Crystal & Case & Theory & Remark & Relative energy with respect to the ferroelectric Pca2_1 film [meV per formula unit] \\
\hline
tetragonal (P42/nmc) HfO2 with Ca on 6.25% of the cation sites and compensating vacancies on 3.12% of the O sites & clamped to the polar phase's (111) plane at +2% biaxial strain, in its own lowest orientation, one quasi-random Hf30Ca2O62 cell & r2SCAN+rVV10 & this method missed its lab check; the tetragonal cell is distorted, and is tetragonal only on average & -17.4 \\
antipolar orthorhombic (Pbca) Hf0.5Zr0.5O2 with Ti on 12.5% of the cation sites & clamped to the polar phase's (111) plane at 0% biaxial strain, in its own lowest orientation, one quasi-random Hf14Zr14Ti4O64 cell & DFT-r2SCAN & not checked against measurements & -2.0 \\
tetragonal (P42/nmc) Hf0.5Zr0.5O2 & clamped to the polar phase's (011) plane at -2% biaxial strain, in its own lowest orientation, one quasi-random Hf16Zr16O64 cell & DFT (LDA) & the same calculation in r2SCAN+rVV10 missed its lab check & 21.9 \\
Sr-doped antipolar orthorhombic Pbca Hf0.5Zr0.5O2 with 3.12% Sr on the cation sites and 1.56% charge-compensating O vacancies on the O sites & epitaxially strained to the (111) plane of the polar phase at +3% biaxial strain, in its own lowest-energy orientation, single Zr16Hf15SrO63 SQS & DFT-PBEsol & not checked against measurements & 1.0 \\
HfO2 in the tetragonal P42/nmc phase with 6.25% yttrium and 6.25% niobium substitution on the cation sublattice & epitaxially strained to the (001) plane of the polar phase at -2% biaxial strain, in its own lowest-energy orientation, single Hf28Y2Nb2O64 SQS & DFT (LDA) & the same calculation in r2SCAN+rVV10 missed its lab check; the tetragonal cell is distorted, and is tetragonal only on average & 33.2 \\
antipolar orthorhombic (Pbca) ZrO2 with Ti on 12.5% of the cation sites & clamped to the polar phase's (111) plane at 0% biaxial strain, in its own lowest orientation, one quasi-random Zr28Ti4O64 cell & DFT-PBEsol & not checked against measurements & -4.6 \\
polar orthorhombic (Pca21) Hf0.5Zr0.5O2 with Ce on 12.5% of the cation sites & epitaxially strained to the (111) plane of the polar phase at +2% biaxial strain, in its own lowest-energy orientation, single Hf14Zr14Ce4O64 SQS & DFT (LDA) & not checked against measurements & 0.0 \\
polar orthorhombic (Pca21) Hf0.5Zr0.5O2 with Ba on 6.25% of the cation sites and compensating vacancies on 3.12% of the O sites & clamped to the polar phase's (001) plane at -2% biaxial strain, in its own lowest orientation, one quasi-random Hf15Zr15Ba2O62 cell & HSE06 on r2SCAN+rVV10 geometries & not checked against measurements & -26.3 \\
In-doped antipolar orthorhombic Pbca HfO2 with 6.25% In on the cation sites and 1.56% charge-compensating O vacancies on the O sites & epitaxially strained to the (001) plane of the polar phase at +2% biaxial strain, in its own lowest-energy orientation, single Hf30In2O63 SQS & DFT-PBEsol & not checked against measurements & -19.1 \\
Ba-doped antipolar orthorhombic Pbca HfO2 with 6.25% Ba on the cation sites and 3.12% charge-compensating O vacancies on the O sites & epitaxially strained to the (111) plane of the polar phase at -2% biaxial strain, in its own lowest-energy orientation, single Hf30Ba2O62 SQS & HSE06 on r2SCAN+rVV10 geometries & not checked against measurements & -38.3 \\
Hf0.5Zr0.5O2, orthorhombic Pbca, antipolar, V_O site fraction 1.56%, uncompensated & epitaxially strained to the (111) plane of the polar phase at -2% biaxial strain, in its own lowest-energy orientation, single Hf16Zr16O63 SQS & DFT-r2SCAN & not checked against measurements & -19.7 \\
Sn-doped t-Hf0.5Zr0.5O2 (P42/nmc, 6.25% Sn on cation sites) & epitaxially strained to the (111) plane of the polar phase at 0% biaxial strain, in its own lowest-energy orientation, single Hf15Zr15Sn2O64 SQS & DFT-PBEsol & the same calculation in r2SCAN+rVV10 missed its lab check & 47.2 \\
Gd-doped antipolar orthorhombic Pbca HfO2 with 6.25% Gd on the cation sites and 1.56% charge-compensating O vacancies on the O sites & epitaxially strained to the (001) plane of the polar phase at -3% biaxial strain, in its own lowest-energy orientation, single Hf30Gd2O63 SQS & r2SCAN+rVV10 & not checked against measurements & -85.1 \\
polar orthorhombic (Pca21) HfO2 with Mg on 3.12% of the cation sites and compensating vacancies on 1.56% of the O sites & clamped to the polar phase's (001) plane at +2% biaxial strain, in its own lowest orientation, one quasi-random Hf31MgO63 cell & DFT-r2SCAN & not checked against measurements & -15.3 \\
polar orthorhombic (Pca21) HfO2 with Ti on 6.25% of the cation sites & clamped to the polar phase's (001) plane at 0% biaxial strain, in its own lowest orientation, one quasi-random Hf30Ti2O64 cell & DFT (LDA) & not checked against measurements & 0.0 \\
tetragonal (P42/nmc) ZrO2 & clamped to the polar phase's (101) plane at 0% biaxial strain, in its own lowest orientation & DFT (LDA) & the same calculation in r2SCAN+rVV10 missed its lab check & 11.9 \\